DFT results

## rhombohedral Y₂BiSe (R3̄m, rhombohedral)
r²SCAN+rVV10 results
real part of the dielectric function at 633 nm: 5.2
absorptive part ε_2 of the complex permittivity for 633 nm light: 7.0

## tetragonal Fe₂Pt₃Ag (P4/mmm, tetragonal)
r²SCAN results
real part of the dielectric function at 633 nm: -5.3
absorptive part ε_2 of the complex permittivity for 633 nm light: 26

## cubic NaEuPd₄ (F4̄3m, cubic)
r²SCAN results
real part of the dielectric function at 633 nm: -4.1
absorptive part ε_2 of the complex permittivity for 633 nm light: 19

## FePt4 (I4/m)
r²SCAN results
real part of the dielectric function at 633 nm: -15
absorptive part ε_2 of the complex permittivity for 633 nm light: 34

## orthorhombic Y₂Cu₂Sn (Immm, orthorhombic)
r²SCAN results
real part of the dielectric function at 633 nm: -6.1
absorptive part ε_2 of the complex permittivity for 633 nm light: 15

## La4PtZn3 (P4/mmm)
r²SCAN results
real part of the dielectric function at 633 nm: -4.6
absorptive part ε_2 of the complex permittivity for 633 nm light: 21

## MoZn3 (Cmmm)
r²SCAN results
real part of the dielectric function at 633 nm: 6.4
absorptive part ε_2 of the complex permittivity for 633 nm light: 22

## tetragonal Y₂Rh₃IrP₄ (P4̄m2, tetragonal)
r²SCAN results
real part of the dielectric function at 633 nm: 2.1
absorptive part ε_2 of the complex permittivity for 633 nm light: 17

## γ-Cu₃Sn
r²SCAN results
real part of the dielectric function at 633 nm: 4.3
absorptive part ε_2 of the complex permittivity for 633 nm light: 27

## orthorhombic TiPtCu (Cmcm, orthorhombic)
r²SCAN results
real part of the dielectric function at 633 nm: 9.2
absorptive part ε_2 of the complex permittivity for 633 nm light: 24

## YHf2Cu6 (P6/mmm)
r²SCAN results
real part of the dielectric function at 633 nm: -14
absorptive part ε_2 of the complex permittivity for 633 nm light: 20

## monoclinic La₂PtAgZn (P2₁/m, monoclinic)
r²SCAN results
real part of the dielectric function at 633 nm: -5.9
absorptive part ε_2 of the complex permittivity for 633 nm light: 15